First-principles data

Formula; Symmetry; Case; Method; Remark; Result
MgNi; P4/mmm; -; r2SCAN; -; "density of states within about 0.2 eV of the Fermi level 0.367 states/eV per atom; mean Fermi velocity 5.869 10⁵ m/s"
Zr₃FeO; Pm3̄m; -; PBEsol; not the ground state; "density of states within about 0.2 eV of the Fermi level 1.005 states/eV per atom; spin polarisation near the Fermi level -27.31 %; largest spin moment on one atom 2.542 μB"
Co3Ni; Pm-3m; at 1.5 GPa; PBEsol; -; "density of states within about 0.2 eV of the Fermi level 1.082 states/eV per atom; mean Fermi velocity 2.915 10⁵ m/s; spin polarisation near the Fermi level -72.06 %; largest spin moment on one atom 1.644 μB"
Cr₄Ru; I4/m; (001)-plane biaxial strain: -1%; WC; -; density of states within about 0.2 eV of the Fermi level 1.153 states/eV per atom
FeCo₂Sn₄; I4/mmm; -; BEEF-vdW; -; "density of states within about 0.2 eV of the Fermi level 0.739 states/eV per atom; spin polarisation near the Fermi level -20.91 %; largest spin moment on one atom 1.897 μB"
TiNiCuSi2; I-4m2; on the lattice of ZrNiCuSi2; HISS; -; density of states within about 0.2 eV of the Fermi level 0.270 states/eV per atom
1T-NbSe2; P-3m1; +3.6% shear strain between [11-20] and [0001]; rVV10; -; "density of states within about 0.2 eV of the Fermi level 0.648 states/eV per atom; mean Fermi velocity 4.276 10⁵ m/s; energy relative to the unstrained cell 1.351 meV/atom; shear stress 0.527 GPa"
rutile IrO₂; -; uniaxially strained by +2% along [100], zero transverse strain; r2SCAN; -; "density of states within about 0.2 eV of the Fermi level 0.496 states/eV per atom; Drude plasma energy (mean over directions) 3.844 eV; resistivity times mean free path, ρλ (mean over directions) 12.07 10⁻¹⁶ Ω m²; energy relative to the unstrained cell 4.449 meV/atom; uniaxial stress, positive in tension 6.592 GPa"
TaPt₂S₃Se₃; P3m1; uniaxially strained by -2.4% along [11̄00], zero transverse strain; r2SCAN+D3(BJ); -; "density of states within about 0.2 eV of the Fermi level 0.231 states/eV per atom; energy relative to the unstrained cell 6.141 meV/atom; uniaxial stress, positive in tension -4.083 GPa"
Hf₂SnSb₃; P4̄m2; -; LDA; -; density of states within about 0.2 eV of the Fermi level 0.337 states/eV per atom
VW; Pm-3m; -; SOGGA11; -; "density of states within about 0.2 eV of the Fermi level 0.899 states/eV per atom; mean Fermi velocity 5.346 10⁵ m/s; energy relative to the Cmmm structure 24.02 meV/atom"
MgTiAuPt; F4̄3m; -; PBEsol; -; "density of states within about 0.2 eV of the Fermi level 0.756 states/eV per atom; mean Fermi velocity 4.119 10⁵ m/s; shear modulus (Hill average) 42.59 GPa; Young's modulus (Hill average) 116.8 GPa; Drude plasma energy (mean over directions) 4.792 eV; resistivity times mean free path, ρλ (mean over directions) 9.697 10⁻¹⁶ Ω m²"
ordered In₀.₂₅Ga₀.₅Al₀.₂₅; Pmmm; -; optB88-vdW; -; "density of states within about 0.2 eV of the Fermi level 0.409 states/eV per atom; mean Fermi velocity 10.20 10⁵ m/s"
CaYIrRh₃; R3m; -; r2SCAN; -; density of states within about 0.2 eV of the Fermi level 0.790 states/eV per atom
1T-TiSe₂; P3̄m1; -; r2SCAN+D3(BJ); -; "density of states within about 0.2 eV of the Fermi level 0.232 states/eV per atom; mean Fermi velocity 3.264 10⁵ m/s"
Mo₃Bi; Pm3̄n; -; WC; doubtful; density of states within about 0.2 eV of the Fermi level 0.814 states/eV per atom
L12 Ni3Pd; Pm-3m; -; HSE06; -; "density of states within about 0.2 eV of the Fermi level 0.289 states/eV per atom; spin polarisation near the Fermi level -36.60 %; largest spin moment on one atom 0.973 μB"
V₂AgPd₅; I4/mmm; using the V₂NiPd₅ cell parameters; vdW-DF2; -; "density of states within about 0.2 eV of the Fermi level 1.130 states/eV per atom; spin polarisation near the Fermi level 87.51 %; largest spin moment on one atom 1.728 μB"
LaPt2CuSi2; P-3m1; -; HISS; -; density of states within about 0.2 eV of the Fermi level 0.368 states/eV per atom
Ge₃Si₂C; P3m1; (101̄0)-plane biaxial strain: -1%; GFN1-xTB (tight binding); -; "density of states within about 0.2 eV of the Fermi level 0.130 states/eV per atom; energy relative to the unstrained cell 0.633 meV/atom; mean in-plane stress, positive in tension -0.391 GPa"
ZnNbF₆; P312; (0001)-plane biaxial strain: +2.4%; r2SCAN; -; "density of states within about 0.2 eV of the Fermi level 1.679 states/eV per atom; energy relative to the unstrained cell 3.410 meV/atom; mean in-plane stress, positive in tension 1.485 GPa"
InPb; P4/mmm; -; PBEsol; -; "density of states within about 0.2 eV of the Fermi level 0.496 states/eV per atom; mean Fermi velocity 12.50 10⁵ m/s"
ordered Sn₀.₃₇₅Ge₀.₆₂₅; P4̄m2; -; HSE06; -; density of states within about 0.2 eV of the Fermi level 0.011 states/eV per atom
VRhSb; F-43m; at 5 GPa; PBEsol; -; "density of states within about 0.2 eV of the Fermi level 0.871 states/eV per atom; mean Fermi velocity 1.746 10⁵ m/s; spin polarisation near the Fermi level 99.01 %; largest spin moment on one atom 1.079 μB"